DFT results

* amorphous SiO2 surface bearing 4.1 OH groups per nm², inhibitor layer of methanesulfonic acid (bound by MeSO3H + OH* → CH3SO3* + H2O), lateral cell area: 1.45 nm²: ωB97M-V//r²SCAN+rVV10 (remark: r2SCAN+rVV10 missed its lab check on layers' densities and losses; one patch of a glass that a learned potential made; the slab has a lower form) saturation coverage (until sites run out or further molecules gain over 0.7 eV less than the first) 3.4 molecules per nm²